First-principles data

According to r2SCAN+rVV10, SiTe2 (I-42d) (T = 300 K) has a Λ_median of heat-carrying phonons of 29 nm, a median velocity of the phonons responsible for heat conduction of 1.4 km s⁻¹ and a median phonon scattering time for heat-carrying modes of 20 ps.

According to r2SCAN meta-GGA, chalcopyrite BeSnP2 (T = 600 K) has a Λ_median of heat-carrying phonons of 160 nm, a median velocity of the phonons responsible for heat conduction of 3.0 km s⁻¹ and a median phonon scattering time for heat-carrying modes of 56 ps.

At the r2SCAN meta-GGA level, Ta2O5 (Cm) (T = 300 K) shows a Λ_median of heat-carrying phonons of 18 nm, a median velocity of the phonons responsible for heat conduction of 2.5 km s⁻¹ and a median phonon scattering time for heat-carrying modes of 6.6 ps.

At the r2SCAN meta-GGA level, BaPt(BO3)2 (R-3) (T = 600 K) shows a Λ_median of heat-carrying phonons of 25 nm, a median velocity of the phonons responsible for heat conduction of 2.7 km s⁻¹ and a median phonon scattering time for heat-carrying modes of 7.3 ps.